Computed values

Within r2SCAN meta-GGA, an In atom (bonded to 5 O at 2.08 to 2.27 Å) in amorphous oxide with a metal composition of In:Ga:Zn = 1:2:1 (non-defective cell, melt-quench realization 7) (remark: such values missed their lab check, which had only other elements; a learned potential made the glass) is found to have a quadrupole coupling C_Q of ¹¹⁵In of -162 MHz and a field-gradient asymmetry η of 0.88.
Within HSE06 hybrid DFT, O interstitial close to the Si(001)/Si₂N₂O interface (distance to interface 1 = 4.4 Å, in a-Si₂N₂O, CN(Si) = 2 at q = 0, CN(Si) = 3 at q = -2) (remark: one site in one model; includes a wider rearrangement of the stack; not converged with the cell's size; this method missed its lab check) is found to have an effective correlation energy U (charge -1) of -2.33 eV.
An O atom (neighbours Ga at 1.85 Å (which has 5 O), Ga at 1.89 Å (4 O), Ga at 1.90 Å (5 O); 2.39 Å from the defect) at an O vacancy (charge +2; the missing O was bonded to 4 Ga; nearest metals Ga at 2.0 Å, Ga at 2.1 Å, Ga at 2.5 Å, Ga at 2.7 Å and Ga at 3.1 Å) in Ga₂O₃ in the amorphous state was studied in r²SCAN ΔSCF (remark: not checked against measurements; a learned potential made the glass; without the cell's charged background, about 0.2 eV higher per unit of positive charge), where its core-level O 1s binding-energy shift (relative to its element's mean in the defect-free film) equals 0.38 eV.
Within RPBE-D3//r²SCAN+rVV10, PH₃-adsorbed slab of hydroxylated tetragonal SrTiO₃(001), SrO-ended, with 3.3/nm² OH bridging pairs of Sr and 3.3/nm² lattice OH (molecularly adsorbed at 0.83 per nm²) (remark: not checked against measurements; the real surface's reconstruction is left out; the surface is metastable, as it has a lower form) is found to have an adsorption energy (negative if bound) of -0.40 eV.
Within LAK on r²SCAN geometries, N-site-doped GaN (P63mc, [Sb]/([Sb]+[N]) = 2.78%, N_Sb = 1.2×10²¹ cm⁻³) (neutral dopants in a periodic supercell, undoped r2SCAN lattice parameters, without SOC) (remark: not checked against measurements) is found to have a band velocity relative to the undoped band's (corrected for the array's band folding, conduction band, at the level that one electron per dopant would reach) of 0.98, a spectral weight kept by the unfolded band (conduction band, at the level that one electron per dopant would reach) of 89 %, a share of the band on Sb (conduction band, at the level that one electron per dopant would reach) of 1.0 % and a share of the band on the replaced atom before doping (conduction band, at the level that one electron per dopant would reach) of 1.7 %.
N impurity at the coincidence interface of (111)-oriented Cu and (0001)-oriented Ti (area per solute 0.66 nm², surface cell ratio 4:3, relative rotation 30°, residual Ti strain -0.6% / -0.6%) was studied in DFT (PBEsol) (remark: not checked against measurements; an idealized interface, with no sites tried inside the Ti; a lower, rearranged form isn't counted), where its segregation energy from an interstitial site in bulk Cu (negative if bound) (most stable site) equals -3.87 eV.
Within DFT (PBEsol), the band of the bend of CH bonded to two C and Hf (the 5th highest in wavenumber of 6 such; 2 modes per cell) at the reacting site before the step O-H* + (O)2Hf(C5H5)(NMe2)* → (O)3Hf(C5H5)* + HNMe2 (earlier: HfCp(NMe2)3 binds at O-H and loses NMe2 as HNMe2, then the grafted group loses NMe2 as HNMe2 to another O-H) on amorphous SiO₂ surface model (OH coverage = 4.1 nm⁻²) (cell area 1.5 nm²) (remark: not checked against measurements; one small patch, and a learned potential made the glass) is found to have an infrared intensity (per cell, field normal to the surface) of 5.4 km/mol.
Co (Fm-3m) (in tension along [100], other stresses relaxed) was studied in DFT (PBEsol) (remark: past the first instability in PBEsol), where its distance between the Co-Co neighbours that the load stretches most (at 45% tensile strain) equals 2.986 Å and its distance between the Co-Co neighbours that the load stretches most (at 47.5% tensile strain) equals 3.021 Å.
Within DD-PBE0 on HSE06 geometries, Sc on Sn's site in rutile SnO2 (P42/mnm) (charge +1, spin 1, about C2v symmetry, nucleus: Sn with 6 O at 2.00 to 2.18 Å, 2.18 Å from the atom with the most spin, mean of 2 alike) (remark: the isotropic part lacks core polarization) is found to have an isotropic ¹¹⁹Sn hyperfine coupling a of 60.4 MHz and an axial ¹¹⁹Sn hyperfine coupling b (A∥ = a + 2b) of 2.36 MHz.
Within r2SCAN meta-GGA, Mo₂C (Pbcn) (ζ-Fe₂N-type (a < c < b), shear on the (010) plane in the [100] direction, all other stress components relaxed) (remark: not checked against measurements; in r2SCAN an instability sets in before the peak) is found to have an engineering shear strain at the peak stress of 24.5 %.
A C atom (in C6H16HfN2; bonded to 2 H, N and C; one of 2 alike) of the adsorbed product of the step O-H* + O-Hf(NEtMe)3* → (O)2Hf(NEtMe)2* + HNEtMe (earlier: Hf(NEtMe)4 binds at O-H and loses NEtMe as HNEtMe) on surface-hydroxylated m-ZrO₂(1̄11) (4.5 OH_br/nm²) (at a coverage of 0.75/nm²) was studied in r²SCAN+rVV10 (remark: the product may have lower forms), where its shortest bond length C-H equals 1.09 Å, its longest bond length C-H equals 1.10 Å, its bond length C-N equals 1.46 Å, its bond length C-C equals 1.52 Å and its height above the adsorbate-free surface's top heavy atom equals 2.9 Å.
Within DFT (PBEsol), a single Mg adatom on Pd(100) is found to have a distance to the nearest Pd atom (at its lowest site) of 2.57 Å, a height above the clean surface's outermost atom (at its lowest site) of 1.67 Å, a Bader charge (at its lowest site) of 1.33 e and a magnitude of its Hirshfeld spin moment (at its lowest site) of 0.00 μB.
The reaction Al-N-H* + AlMe3 → Al-N-AlMe2* + CH4 (next cycle's ligand exchange; following N-H* + AlMe3 → N-AlMe2* + CH4 and then N-AlMe2* + NH3 → N-AlMe(NH2)* + CH4 and then N-AlMe(NH2)* + NH3 → N-Al(NH2)2* + CH4; the grafted Al is bonded to one N and two NH2 of the surface) on β-Si3N4(0001) with 6.0 NH2 and 6.0 NH per nm² (1.50 nm² cell) was studied in r²SCAN+rVV10 (remark: other bonds change too), where its H-C distance at the transition state (a bond that the reaction forms) equals 1.35 Å, its Al-N distance at the transition state (a bond that the reaction forms) equals 3.01 Å, its N-H distance at the transition state (a bond that the reaction breaks) equals 1.39 Å, its Al-C distance at the transition state (a bond that the reaction breaks) equals 2.25 Å and its lower bound on the transition state's imaginary frequency equals 1069 cm-1.
Within r²SCAN ΔSCF, an O atom (neighbours Zn at 1.94 Å (which has 4 O), Zn at 2.00 Å (4 O), In at 2.11 Å (4 O), In at 2.11 Å (6 O); 2.87 Å from the defect) at an O vacancy holding two H (charge 0; as two H on metals; the missing O was bonded to 1 In and 2 Zn; nearest metals Zn at 1.9 Å, In at 2.1 Å, Zn at 2.1 Å, Zn at 2.8 Å and Zn at 3.0 Å) in amorphous oxide with a metal composition of In:Ga:Zn = 5:1:6 (remark: not checked against measurements; a learned potential made the glass; includes a lasting rearrangement of the glass) is found to have a core-level O 1s binding-energy shift (relative to its element's mean in the defect-free film) of -0.21 eV.
Within optB86b-vdW on r²SCAN geometries, Si migration by the vacancy mechanism in TiTaN2 (I41/amd) (an ordered alloy, on N's site, paired with a vacancy of N) (remark: not checked against measurements; activation energies built on it missed their lab check) is found to have a migration barrier (within the (001) plane) of 2.66 eV, a upper bound on the migration barrier (in all three dimensions) of 2.74 eV and a top of the highest hop in which the guest moves (above the lowest guest-vacancy pair) of 2.66 eV.
Within LAK ΔSCF on r²SCAN geometries, a Zn atom (with a share of the trapped electrons; neighbours O at 1.94, 2.10 and 2.13 Å; nearest metal Zn at 2.38 Å; 1.65 Å from the defect) at an O vacancy (charge 0; the missing O was bonded to 4 Zn; nearest metals Zn at 1.6 Å, Zn at 1.7 Å, Zn at 1.9 Å, Zn at 2.4 Å and Zn at 3.1 Å) in amorphous Ga-Zn-O with Ga:Zn = 1:5 (remark: not checked against measurements; a learned potential made the glass) is found to have a core-level Zn 2p binding-energy shift (relative to its element's mean in the defect-free film) of -0.32 eV.
Within PBEsol ΔSCF on r²SCAN+rVV10 geometries, an O atom (bonded to C, and to 2 Zn of the surface) of intact adsorbed acetic acid on fluorinated wurtzite ZnO(10-10), with 11.9 F per nm² (coverage 0.75 per nm²) (remark: not checked against measurements; the surface is metastable, as it has a lower form) is found to have a core-level O 1s binding-energy shift (relative to O bonded to C in gaseous AcOH) of 0.42 eV.
A boron substitutional on beryllium adjacent to a boron substitutional on beryllium (B(Be)–B(Be)) in wurtzite BeO (P6₃mc) (defect charge -2, C1 point symmetry) was studied in HSE06 at r²SCAN's lattice, where its bond length B-O (the shortest at the defect) equals 1.393 Å and its bond length B-O (the 2nd shortest at the defect) equals 1.435 Å.
Within HSE06 hybrid DFT, As on N's site next to As on N's site in wurtzite GaN (P63mc) (charge +1, spin 1/2, about Cs symmetry, nucleus: N with 4 Ga at 1.92 to 1.96 Å, 3.32 Å from the atom with the most spin, mean of 2 alike) is found to have a principal ¹⁴N hyperfine value (smallest in size) of 7.58 MHz, a principal ¹⁴N hyperfine value (middle in size) of 7.61 MHz, a principal ¹⁴N hyperfine value (largest in size) of 16.4 MHz and a core-polarization part of the isotropic ¹⁴N hyperfine coupling of -2.90 MHz.
interstitial H in the near-interface region of the Al₂O₃/As-terminated GaAs(001) system (8.8 Å into the GaAs from interface 1, the upper As-terminated (001) face of GaAs against Al2O3, bonded to 1 As + 1 Ga at charge +1, bonded to 1 Ga at charge -1) was studied in HISS (remark: one site in one model; the same calculation in HSE06 missed its lab check), where its transition level above valence band of GaAs (+1/-1) equals 1.02 eV.
An O atom (bonded to 1 In and 3 Zn; 3.26 Å from the defect) at an O vacancy with one H 3.1 Å away (charge -1; as H on metal; the missing O was bonded to 1 In, 1 Ga and 2 Zn; the metals nearest to the vacant site are In at 1.7 Å, In at 2.1 Å, Zn at 2.2 Å, Ga at 2.7 Å and Zn at 3.2 Å) in amorphous In-Ga-Zn oxide (In:Ga:Zn = 1:1:2) was studied in r2SCAN meta-GGA (remark: such values missed their lab check; a learned potential made the glass; metals trap two of the electrons, and in HSE06 such forms are almost never as stable as charge +1; includes a lasting rearrangement of the glass), where its quadrupole coupling C_Q of ¹⁷O equals -0.95 MHz and its field-gradient asymmetry η equals 0.80.
Within RPBE ΔSCF on r²SCAN+rVV10 geometries, a surface Ni atom (bonded to 6 Si, and to Nb of the adsorbate; 1.3 Å below the adsorbate-free surface's top heavy atom; one of 2 alike) beside reacted NbCl5 (split into Cl3Nb (on Ni and Si), Cl (on Si) and Cl (on Ni and Si)) on bare (010) surface of NiSi (space group Pnma, b < a and b < c) (at a coverage of 0.89/nm²) (remark: its lab check passed, but had no case like this; the thin slab distorts; the surface is metastable, as it has a lower form; other products may be lower) is found to have a core-level Ni 2p3/2 binding-energy shift (relative to the substrate's own line) of -0.57 eV.
A gold substitutional on ruthenium (Au(Ru)) in Al₃Ru₂ (I4/mmm) (rich limits from the elemental reference phases or the onset of spontaneous vacancy formation, neglecting secondary compound phases) was studied in optB86b-vdW on r²SCAN geometries (remark: not checked against measurements), where its solution energy (Ru-rich, Au from bulk Au) equals 0.62 eV and its solution energy (Al-rich, Au from bulk Au) equals -1.06 eV.
Al(CH₃)₂Cl on the Al/Co-terminated (110) surface of CoAl at an initial CO coverage of 6.6 nm⁻² (surface cell area 0.91 nm²) was studied in RPBE//rev-vdW-DF2 (remark: the same calculation in rev-vdW-DF2 missed its lab check on clean surfaces; an adsorbed state may be short-lived; it may split as it lands; it binds differently on the clean surface), where its change in adsorption energy from the clean surface (positive if weaker) equals 0.74 eV.
CH₃CH₂OH* dissociation to CH₂CH₂OH* and H* on the Ir(111) surface at a Cp precoverage of 1.9 nm⁻² (surface cell area 1.61 nm²) was studied in harmonic transition-state theory on RPBE//rev-vdW-DF2 (remark: the layer has a lower arrangement that the search missed), where its log10 of the backward rate constant in s⁻¹ (300 °C, per site at unit coverages) equals 5.8.
A nickel substitutional on silicon (Ni(Si)) in sinoite (Si₂N₂O) (spin magnetic moments of 3 and 2 μB in charge states -1 and -2, respectively) was studied in HSE06 hybrid DFT, where its transition level above valence band (-1/-2) equals 3.37 eV and its transition level below conduction band (-1/-2) equals 3.23 eV.
A palladium substitutional on cadmium (Pd(Cd)) in zinc-blende CdS (F4̄3m) was studied in DD-RSH-CAM, where its highest stable charge equals 2 e and its lowest stable charge equals -1 e.
the aqueous reaction of HF with Si(NH₂)₂(OH)–NHSiH₃ (a molecular model of silicon nitride) to cleave the Si–N linkage (etchant 1 mol dm⁻³, 1 additional explicit solvent water, associative mechanism) was studied in ωB97M-V/SMD//B3LYP-D4 (remark: this method missed its lab check), where its electronic energy of the reactant complex relative to the separated reactants equals -48.7 kJ/mol, its electronic energy of the first transition state relative to the separated reactants (Si-F forms) equals -44.3 kJ/mol, its electronic energy of the first intermediate relative to the separated reactants (adduct) equals -116.3 kJ/mol, its electronic energy of the second transition state relative to the separated reactants (2 H transfers) equals -38.2 kJ/mol, its electronic energy of the second intermediate relative to the separated reactants (adduct) equals -66.1 kJ/mol and its electronic energy of the third transition state relative to the separated reactants (Si-N breaks) equals -49.2 kJ/mol.
Within r²SCAN+rVV10, free-standing 1T-ZrSe₂ ML with CH in place of one Se atom is found to have a most stable charge with Fermi level in mid gap of -1 e.
The etch step (*Ge)SiH2F + HCl(g) → *GeH + SiH2ClF(g) (HCl breaking the last Si-Ge back bond) on hydrogen-terminated germanium (111) with one Ge-H bond per top-layer atom (1.25 nm² surface cell) was studied in transition-state theory on RPBE//r²SCAN+rVV10 (remark: r2SCAN+rVV10 missed its lab check on barriers), where its log10 of the rate of crossing the barrier in s⁻¹ (from the gas at 1 Torr, per free site, 25 °C) equals -21.0, its log10 of the rate of crossing the barrier in s⁻¹ (from the gas at 1 Torr, per free site, 250 °C) equals -11.0 and its log10 of the rate of crossing the barrier in s⁻¹ (from the gas at 1 Torr, per free site, 600 °C) equals -5.6.
Within r2SCAN meta-GGA, a Zn atom (bonded to 4 O; 3.96 Å from the defect) at an O vacancy holding one H (charge +1; as H on metal; the missing O was bonded to 1 Ga and 2 Zn; nearest metals Zn at 1.8 Å, Ga at 1.8 Å, Ga at 2.8 Å, Zn at 2.9 Å and Zn at 3.4 Å) in amorphous oxide with a metal composition of In:Ga:Zn = 1:3:6 (remark: such values missed their lab check; a learned potential made the glass) is found to have a quadrupole coupling C_Q of ⁶⁷Zn of 46.5 MHz and a field-gradient asymmetry η of 0.29.
gallium substituting for hafnium near the interface of amorphous HfO₂ on amorphous InGaZnO₄ (2.0 Å into the amorphous HfO2 from interface 2, at a site bonded to 6 O, Fermi level at the VBM of amorphous InGaZnO4, against α-Ga and hcp Hf) was studied in HISS (remark: one site in one model; a hybrid's energy for a metal is a doubtful reference; not checked against measurements), where its formation energy (charge 0) equals 7.74 eV and its formation energy (charge -1) equals 9.11 eV.